We ran HSE06 without spin-orbit coupling, averaged at 300 K, over all directions on KPd2O3 (R-3m, No. 166) (carriers: holes) and found that its average hole effective mass (HSE06, no SOC) is 2.37 m_0.